DFT results

## Mn₂Fe₃Co₂ (space group Cm)
PBEsol results
a-axis length: 16.01 Å
unit cell dimension b: 3.933 Å
lattice constant c: 2.396 Å
calculated density: 8.749 g cm⁻³
mean NN distance: 2.395 Å
conventional unit-cell parameter β: 95.89 °

## ordered MoS₁.₅Te₀.₂₅Se₀.₂₅ (space group Pm)
GFN1-xTB (tight binding) results
remark: doubtful: it relaxed to a cell whose proportions differ from the given one's by over 8%
lowest q = 0 optical phonon frequency ν_opt (minus sign if imaginary): 33.73 cm⁻¹

## MoNiAg₂Al₆ (space group Amm2), under 6 GPa pressure
r2SCAN+SOC results
calculated band gap E_g: 0.00 eV

## Ba₆CdBiSb (space group P6̄)
HSE06 results
density of electronic states g(E) within roughly 0.2 eV on either side of the Fermi level: 0.396 states/eV per atom

## LuCuO₂ (space group R3̄m)
r2SCAN results
formation enthalpy: -2.60 eV/atom

## ZrTiS4 (space group C2/m)
rev-vdW-DF2 results
average volume per atom: 20.6 Å³ per atom

## Na₂SnMoN₄ (space group I4̄)
LDA results
electron band mass: 0.51 mₑ

## InSc₃O₆ (space group Cm), fixed InGa₃O₆ cell
r2SCAN results
remark: doubtful
electron band mass: 1.55 mₑ

## Au5Ni4 (space group C2/m)
PBEsol results
largest atomic spin magnetic moment: 0.291 Bohr magnetons

## AlB2-type NbB2 (space group P6/mmm), +3% shear strain between [11-20] and [0001]
PBEsol results
589 nm reflectivity: 67.99 %
refractive index at 589 nm: 2.020
optical constant k at λ = 589 nm: 4.015
refractive index at 193 nm: 2.458
optical constant k at λ = 193 nm: 2.058

## MoMnFeZn (space group F4̄3m), -4.5% (001) biaxial strain, out-of-plane dimension fixed
CHGNet 0.3.0 (machine-learned potential) results
ΔE vs. the undeformed cell: 62.11 meV atom⁻¹
avg. in-plane stress (+ = tension): -19.48 GPa

## ReMoPSb3 (space group Cm)
HISS results
average volume per atom: 18.7 Å³ per atom

## FePd₄Ni₄ (space group I4/mmm)
WC results
magnetic moment per atom: 0.78 μB/atom

## Rh₂CoIn (space group I4/mmm)
r2SCAN results
remark: doubtful: the cell isn't fully relaxed
density of electronic states g(E) within roughly 0.2 eV on either side of the Fermi level: 0.799 states/eV per atom
average Fermi velocity: 2.038 10⁵ m/s
degree of spin polarisation around E_F: -76.00 %
G_VRH: 68.27 GPa
Young's modulus E in the Hill approximation: 182.6 GPa
C11: 272.0 GPa

## ordered Cd₀.₅Zn₀.₅SnO₂ (space group Cmmm)
r2SCAN results
formation enthalpy: -0.99 eV/atom

## Sr2NiCu (space group P63/mmc)
HSE06 results
formation enthalpy: -0.04 eV/atom